Computed values

compound; space group; method; net spin moment [μ_B/atom]
LaGa3O3; P21/m; DFT-r2SCAN; 0.00
Cd4TlAs3; R-3m, #166; DFT-r2SCAN; 0.00
AcThFe4Ge4; C2/m; DFT-r2SCAN; 0.00
CsPbAsSe3; P2_13, #198; DFT-r2SCAN; 0.00